Simulation summary

| compound | space group | functional | volume [Å³ per atom] |
|---|---|---|---|
| AgAuTe | I4122 | r2SCAN+rVV10 | 24.3 |
| Cd3N4Ti5 | P63/mmc | r2SCAN | 12.8 |